| Compound | Space group | Theory | Result |
|---|---|---|---|
| AgMnP2Se6 | No. 5 | r2SCAN+rVV10 | exfoliation energy 17.5 meV/Å²; exfoliation energy 61 meV/atom; layer work function 5.50 eV; layer net moment 4 μB per formula unit |
| CaLaCu | No. 107 | r2SCAN+rVV10 | exfoliation energy 79.4 meV/Å²; exfoliation energy 340 meV/atom; layer states at Fermi level 0.71 per eV per atom; layer step in vacuum level 0.10 eV; layer thickness between outermost nuclei 3.40 Å |
| FeRe2O8 | C2/m | r2SCAN+U+rVV10 | exfoliation energy 26.5 meV/Å²; exfoliation energy 69 meV/atom; layer ionisation energy 6.69 eV |
| SrMnC | No. 129 | r2SCAN+rVV10 | exfoliation energy 85.1 meV/Å²; exfoliation energy 172 meV/atom; layer states at Fermi level 0.33 per eV per atom; layer work function 3.34 eV; layer net moment 1.37 μB per formula unit |
| ZrTeSe | C2/m | r2SCAN+rVV10 | exfoliation energy 19.4 meV/Å²; exfoliation energy 85 meV/atom; layer ionisation energy 5.14 eV |
| LaIBr | No. 63 | r2SCAN+rVV10 | exfoliation energy 14.6 meV/Å²; exfoliation energy 71 meV/atom; layer states at Fermi level 0.33 per eV per atom; layer work function 3.79 eV; layer thickness between outermost nuclei 4.05 Å |
| NiTe2Se2 | No. 12 | r2SCAN+rVV10 | exfoliation energy 23.7 meV/Å²; exfoliation energy 94 meV/atom; layer states at Fermi level 0.48 per eV per atom; layer work function 5.09 eV; layer net moment 0.25 μB per formula unit |
| Nb2SiS10 | No. 18 | r2SCAN+rVV10 | exfoliation energy 15.1 meV/Å²; exfoliation energy 53 meV/atom; layer ionisation energy 6.14 eV; layer electron affinity 5.57 eV |
| NbS2 | No. 164 | r2SCAN+rVV10 | exfoliation energy 24.0 meV/Å²; exfoliation energy 79 meV/atom; layer states at Fermi level 0.63 per eV per atom; layer work function 5.45 eV; layer thickness between outermost nuclei 3.06 Å |
| CdSn2O2Br2 | No. 12 | r2SCAN+rVV10 | exfoliation energy 17.4 meV/Å²; exfoliation energy 58 meV/atom; layer ionisation energy 6.13 eV |
| CaCo | No. 166 | r2SCAN+rVV10 | exfoliation energy 52.9 meV/Å²; exfoliation energy 171 meV/atom; layer states at Fermi level 0.53 per eV per atom; layer work function 2.97 eV; layer net moment 1.57 μB per formula unit |
| CuCd3Cl8 | No. 12 | r2SCAN+rVV10 | exfoliation energy 12.5 meV/Å²; exfoliation energy 51 meV/atom; layer ionisation energy 7.35 eV; layer electron affinity 6.70 eV |
| Ba2NiRhSi2 | No. 115 | r2SCAN+rVV10 | exfoliation energy 43.0 meV/Å²; exfoliation energy 114 meV/atom; layer states at Fermi level 0.98 per eV per atom; layer work function 2.57 eV; layer net moment 0.29 μB per formula unit |
| ordered BiSb0.5As0.5 | No. 160 | r2SCAN+rVV10 | exfoliation energy 30.7 meV/Å²; exfoliation energy 117 meV/atom; exfoliation energy from a better stacking 37.9 meV/Å²; layer step in vacuum level 0.98 eV |
| HfVSe4 | No. 10 | r2SCAN+rVV10 | exfoliation energy 18.8 meV/Å²; exfoliation energy 70 meV/atom; exfoliation energy from a better stacking 21.5 meV/Å²; layer states at Fermi level 0.22 per eV per atom; layer work function 5.78 eV |
| PtIrSe4 | P2/m | r2SCAN+rVV10 | exfoliation energy 44.4 meV/Å²; exfoliation energy 177 meV/atom; layer states at Fermi level 0.69 per eV per atom; layer work function 5.72 eV |